We ran scalar-relativistic r2SCAN on the isolated neutral Ge–Lu diatomic system (collision: head-on, energy: CM frame, electronic state: lowest found) (remark: not checked against measurements) and found that its r_min at 1 eV is 1.947 Å, its r_min at 3 eV is 1.829 Å, its r_min at 10 eV is 1.623 Å, its r_min at 30 eV is 1.388 Å, its r_min at 100 eV is 1.120 Å and its r_min at 300 eV is 0.883 Å. When Ba-Nb co-doped m-ZrO2 (P21/c), 3.12 cat% Ba and 6.25 cat% Nb (unstressed, disorder represented by a single Zr29Nb2BaO64 quasirandom cell) is calculated with LDA (remark: not checked against measurements), the orientationally averaged ε_∞ is 5.43.